Simulation summary

| compound | space group | case | theory | remark | isotropic hyperfine constant a_iso of vanadium-51 [MHz] | vanadium-51 axial hyperfine parameter b (with A∥ = a + 2b) [MHz] |
|---|---|---|---|---|---|---|
| 4H-SiC | P63mc | vanadium (V, which isn't a vacancy) on Si's site next to a vacancy of C, 4H polytype, charge 0, spin 1/2, on the hexagonal site of C and the hexagonal site of Si, about Cs symmetry, nucleus: V with 3 C at 2.05 Å, part of the defect and with the most spin | hybrid DFT (HSE06) | transition-metal guests' couplings missed their lab check; the orbital term is left out, and may be large | -77.9 | -39.3 |